{"compound": "(V_O + H) complex near the SiO2/Si0.75Ge0.25(001) interface with Si0.75Ge0.25 coherently strained to Si", "system": "5.6 Å into the amorphous SiO2 from interface 1", "method": "HISS", "remark": "one site in one model; one charge is only metastable; the same calculation in HSE06 missed its lab check", "(0/-1) charge transition level above the VBM of Si0.75Ge0.25 [eV]": 1.92}